Calculated properties

ZrO2 in P42/nmc | PBEsol | calculated minimum direct band gap 4.095 eV [experiment: ZrO2 (tetragonal, P42/nmc): smallest direct gap = 5.87 eV (film, nanostructure, 5 nm layers in Al2O3 nanolaminate, Al2O3 absorption subtracted, optical transmission and reflection)]